TiNiAg (110) [I4mm], 13.4 Å film; MACE-MPA-0 (machine-learned potential); γ_surf 1.41 J m-2
Sc₂Pt₂Ga₃Al (010) [Cm], 4.2 Å film; SevenNet-0 (machine-learned potential); γ_surf 1.21 J m-2
CaAg₂Zn₂ (100) [I4/mmm], 6.2 Å film; PBEsol; γ_surf 0.90 J m-2
YRu2GeSi [I4mm], (100) surface, 4.2 Å film; LDA (remark: doubtful: it includes the strain energy of another functional's geometry); γ_surf 2.30 J m-2
Mg₃TaPd₄ (110) [P4/mmm], 4.1 Å film; HSE06 (remark: doubtful: it includes the strain energy of another functional's geometry); γ_surf 1.46 J m-2
In₂AsSb (100) [P4/nmm], 8.5 Å film; r2SCAN; γ_surf 0.38 J m-2
CrRh₂ (101̄0) [P6̄2m], 18.4 Å film; r2SCAN (remark: doubtful); γ_surf 1.60 J m-2
Ca₂Pd₆Sb (100) [C2/m], 14.2 Å film; HSE06 (remark: doubtful: it includes the strain energy of another functional's geometry); γ_surf 1.06 J m-2
Hf₂ZrC₃ (100) [I4/mmm], 9.8 Å film; PBEsol; γ_surf 3.76 J m-2
Ga2AlBAs4 [R3m], (11-20) surface, 5.8 Å film; r²SCAN+D4; γ_surf 0.78 J m-2
SrZn₂Al₅ (010) [Immm], 14.6 Å film; HSE06 (remark: doubtful: it includes the strain energy of another functional's geometry); γ_surf 0.88 J m-2
MoRu₃Si₂ (101) [P4/mmm], 11.0 Å film; PBEsol; γ_surf 3.00 J m-2
L21 FeCo₂Ga (110), 6.0 Å film; HSE06 (remark: doubtful: it includes the strain energy of another functional's geometry); γ_surf 1.83 J m-2
La₃Ni₄Si₂ (010) [C2/m], 8.0 Å film; HSE06 (remark: doubtful: it includes the strain energy of another functional's geometry); γ_surf 1.39 J m-2
RbNbCl₆ (112̄0) [R3̄m], 14.4 Å film; HSE06; γ_surf 0.02 J m-2
Fe3Ni4Ga [I4/mmm], (100) surface, 7.1 Å film; r2SCAN (remark: doubtful: it includes the strain energy of another functional's geometry); γ_surf 2.24 J m-2